{"compound": "amorphous InGaZnO4 of low density (4.75 g/cm³)", "system": "O atom (bonded to 1 In, 1 Ga and 1 Zn; 3.78 Å from the defect) at an O vacancy (charge +2; the missing O was bonded to 3 In; nearest metals In at 2.2 Å, In at 2.3 Å, In at 2.6 Å, Ga at 3.3 Å and Zn at 3.7 Å)", "method": "r²SCAN", "remark": "not checked against measurements; a learned potential made the glass; includes a lasting rearrangement of the glass; without the cell's charged background, about 0.2 eV higher per unit of positive charge; with the core hole its sign may differ", "O 1s binding energy shift in the initial-state approximation, relative to the O mean in the pristine film [eV]": 0.07, "O 1s binding energy shift in the initial-state approximation, relative to the same atom without the defect [eV]": -0.01}